DFT results

1. SnZrICl5 (P1): DFT-PBEsol static dielectric constant κ 28.3
2. Ag4Se3S (Pm): DFT (r2SCAN) DOS within ~0.4 eV of E_F 0.365 states/eV per atom, maximum zone-centre vibrational frequency of the computational cell 261.2 cm⁻¹
3. Sc3InS (Pm-3m): DFT-PBEsol volume 21.5 Å^3/atom
4. RbK2P (Fm-3m): vdW-DF3-opt1 volume 30.6 Å^3/atom
5. HfZrNbTe6 (P3m1), biaxially strained by -1.6% in the (0001) plane: DFT (LDA) DOS within ~0.2 eV of E_F 0.492 states/eV per atom
6. K3Sc3Se2STe3 (Cm), ε_[100] = +0.8%, uniaxial: HISS theoretical E_g^dir 2.748 eV
7. InGa2AlAs4 (Pmm2): DFT (r2SCAN) lowest ω_opt(Γ) (< 0 if imaginary) 56.93 cm⁻¹
8. CsK3Au2Sb2 (Pm): DFT-PBEsol E_form -0.47 eV/atom
9. W2SiP (P4mm): hybrid DFT (HSE06) E_form -0.29 eV/atom
10. Pt4Si3Ge5 (P-43m): rMS-RPBEl E_form -0.39 eV/atom
11. Mg3BN3 (P63/mmc), 4 GPa: SCAN0 theoretical E_gap 3.55 eV
12. wurtzite AlSb, biaxially strained by +1.5% in the (0001) plane: DD-r2SCANH theoretical E_g^dir 1.489 eV [measured: unstrained AlSb (F-43m): smallest direct gap = 2.15 eV]
13. SnHf2SiO8 (Immm), constrained to the SnGe2SiO8 lattice: HSE06+BSE refractive index at λ = 589 nm from the Bethe–Salpeter equation 1.998
14. Sr2PtI (P21/m): DFT-PBEsol mean bond length at the Sr site for 4-fold coordination 3.162 Å
15. Ta4N3 (I4/mmm): r2SCAN+D3(BJ)-ATM+SOC DOS within ~0.2 eV of E_F 0.271 states/eV per atom
16. LaMo2B2N (I4/mmm): BLYP (remark: doubtful: it includes the strain energy of another functional's geometry) E_form -0.57 eV/atom
17. WTi2Al (P42/mmc), constrained to the WMo2Al lattice: DFT (LDA) DOS within ~0.2 eV of E_F 1.405 states/eV per atom
18. Al3N2P (P3m1): DFT-PBEsol (remark: without LO-TO splitting) ω_max(Γ) 746 cm⁻¹
19. Mg6RuIn2 (P-62m): vdW-DF-cx volume 21.1 Å^3/atom
20. Ga3AlAsN3 (Pm): HISS volume 13.4 Å^3/atom
21. In3GaAl3Sb7 (R3m): PET-MAD-S 1.6 (machine-learned potential) shear modulus (VRH average) 23.76 GPa, isotropic Young's modulus in the Voigt–Reuss–Hill (VRH) scheme 60.92 GPa, single-crystal elastic constant C11 82.38 GPa, single-crystal elastic constant C12 30.77 GPa, single-crystal elastic constant C13 25.68 GPa, single-crystal elastic constant C33 90.59 GPa
22. HfSnO4 (C2/c): MACE-MPA-0 (machine-learned potential) E_form -2.69 eV/atom
23. Pd2GeSi (Fm-3m): RPA@r2SCAN E_form -0.17 eV/atom
24. Ga4Te3Se (Pm), +3% shear strain between [100] and [010]: HSE06+D3(BJ) theoretical E_gap 0.69 eV
25. HgMg3STe3 (C2), constrained to the HgMn3STe3 lattice: DFT (r2SCAN) (remark: doubtful) maximum zone-centre vibrational frequency of the computational cell 350.2 cm⁻¹
26. Zr6Zn2AlIn3 (I4mm): DFT (r2SCAN) volume 20.3 Å^3/atom
27. LiKSSe4 (I-4): HISS theoretical E_gap 2.24 eV
28. NaLi3Sr2O4 (Cm): DFT-PBEsol static dielectric constant κ 12.5
29. HfTiNi6 (P-6m2): r2SCAN+rVV10 volume 11.9 Å^3/atom
30. LaYAl2In2 (P-3m1), constrained to the LaYZn2In2 lattice: mBEEF DOS within ~0.2 eV of E_F 0.464 states/eV per atom
31. ZnTe (P6422), ε_[0001] = +2.25%, uniaxial: DFT-PBEsol lowest ω_opt(Γ) (< 0 if imaginary) 43.10 cm⁻¹
32. Cd3SeTe2 (P-3m1): CHGNet 0.3.0 (machine-learned potential) (remark: without LO-TO splitting) ω_max(Γ) 97 cm⁻¹